| crystal | case | functional | remark | result |
|---|---|---|---|---|
| amorphous SiO$_{2}$ surface with Si-CH$_{3}$ species at an areal density of 4.1 nm⁻² | C atom (in C11H20O2; bonded to O and 2 C, and to C of the surface) of reacted 2,2,6,6-tetramethyl-3,5-heptanedione (enol) (turned into C12H23O2 (with CH3 from the slab, on Si)), adsorbed at an areal density of 0.34/nm² | r2SCAN ΔSCF on r2SCAN+rVV10 geometries | its lab check passed, but had no case like this; one small patch, and a learned potential made the glass; other products may be lower | binding energy E$_{b}$ of the carbon 1s level with respect to the vacuum level of the surface without adsorbates (calibrated to one measured line) 291.56 eV |
| Ru(0001) with 1 ML of H in fcc sites | C atom (in C7H20NSi, which has no bond to the surface; bonded to 3 H and C; one of 2 alike) of reacted SiMe3(NEt2) (turned into C7H20NSi (with H from the slab, with no bond to the surface)), adsorbed at an areal density of 0.99/nm² | RPBE ΔSCF on r2SCAN+rVV10 geometries | its lab check passed, but had no case like this; other products may be lower; the hole is probably overscreened in this small cell; a charge-transfer final state, so the main line may lie higher | Fermi-referenced C 1s XPS binding energy calibrated to a single measured peak 286.20 eV |